{"formula": "orthorhombic rubidium potassium platinum oxide (RbKPt2O4)", "sg": "No. 38", "xc": "TM", "density of electronic states g(E) within roughly 0.2 eV on either side of the Fermi level [states/eV per atom]": 0.589}
{"formula": "strontium yttrium copper oxide (Sr2YCu3O6)", "case": "(101) surface slab, thickness ≈ 11 Å, indices referred to the ordered cell, Au substituted for the outermost Cu", "xc": "PBEsol", "density of electronic states g(E) within roughly 0.2 eV on either side of the Fermi level [states/eV per atom]": 0.233, "spin polarization near E_F [%]": 8.46, "largest atomic spin magnetic moment [μB]": 0.077}
{"formula": "Ba9Ga4", "sg": "I4/m", "case": "(001) surface, 8.4 Å film", "xc": "r2SCAN", "density of electronic states g(E) within roughly 0.2 eV on either side of the Fermi level [states/eV per atom]": 0.971}
{"formula": "Hf3Cu", "sg": "P4/mmm", "case": "(110) surface, 6.6 Å film", "xc": "rVV10", "density of electronic states g(E) within roughly 0.2 eV on either side of the Fermi level [states/eV per atom]": 1.493}
{"formula": "Zr3PtCu2Al3", "sg": "P-62m", "case": "(10-10) surface, 22.7 Å film", "xc": "HSE12s", "density of electronic states g(E) within roughly 0.2 eV on either side of the Fermi level [states/eV per atom]": 0.415}
{"formula": "trigonal Nb6C5N", "sg": "No. 162", "case": "(10-10) slab, d_slab = 9.2 Å", "xc": "r2SCAN", "density of electronic states g(E) within roughly 0.2 eV on either side of the Fermi level [states/eV per atom]": 0.540}
{"formula": "titanium tantalum germanide (TiTa2Ge6)", "case": "(001) surface slab, ~14 Å thick ({0001} of the parent hexagonal lattice), outermost Ta replaced by Zr", "xc": "PBEsol", "density of electronic states g(E) within roughly 0.2 eV on either side of the Fermi level [states/eV per atom]": 0.499}
{"formula": "orthorhombic hafnium cobalt germanide (HfCoGe)", "sg": "No. 62", "case": "(001) slab, d_slab = 14.2 Å", "xc": "HISS", "density of electronic states g(E) within roughly 0.2 eV on either side of the Fermi level [states/eV per atom]": 0.425}
{"formula": "tetragonal palladium tin telluride (Pd6SnTe2)", "sg": "No. 107", "case": "(100) slab, d_slab = 6.0 Å", "xc": "PBEsol", "density of electronic states g(E) within roughly 0.2 eV on either side of the Fermi level [states/eV per atom]": 0.535}
{"formula": "trigonal intermetallic Rh2Pt", "sg": "No. 164", "case": "(0001) slab, d_slab = 6.6 Å", "xc": "TM", "density of electronic states g(E) within roughly 0.2 eV on either side of the Fermi level [states/eV per atom]": 2.057}
{"formula": "monoclinic niobium titanium carbide (Nb2Ti3C5)", "sg": "No. 12", "xc": "r2SCAN", "density of electronic states g(E) within roughly 0.2 eV on either side of the Fermi level [states/eV per atom]": 0.270}
{"formula": "Ba3MnN3", "sg": "P63/m", "case": "(0001) surface, 13.6 Å film", "xc": "optPBE-vdW", "density of electronic states g(E) within roughly 0.2 eV on either side of the Fermi level [states/eV per atom]": 0.507, "spin polarization near E_F [%]": 69.47, "largest atomic spin magnetic moment [μB]": 1.020}
{"formula": "tetragonal Sc4BBi2", "sg": "No. 139", "case": "(001) slab, d_slab = 7.5 Å", "xc": "PBEsol", "density of electronic states g(E) within roughly 0.2 eV on either side of the Fermi level [states/eV per atom]": 0.780}
{"formula": "hexagonal intermetallic La6GaSn2", "sg": "No. 189", "case": "(10-10) slab, d_slab = 14.1 Å", "xc": "AM05", "density of electronic states g(E) within roughly 0.2 eV on either side of the Fermi level [states/eV per atom]": 1.265}
{"formula": "Fe2Te", "sg": "P-3m1", "case": "sheet, 2 layers", "xc": "HSE06+D3(BJ)", "density of electronic states g(E) within roughly 0.2 eV on either side of the Fermi level [states/eV per atom]": 0.326, "spin polarization near E_F [%]": -40.95, "largest atomic spin magnetic moment [μB]": 3.045}
{"formula": "monoclinic intermetallic RuCoNi", "sg": "No. 12", "case": "(100) slab, d_slab = 20.9 Å", "xc": "PBEsol", "density of electronic states g(E) within roughly 0.2 eV on either side of the Fermi level [states/eV per atom]": 1.397, "spin polarization near E_F [%]": -5.35, "largest atomic spin magnetic moment [μB]": 1.214}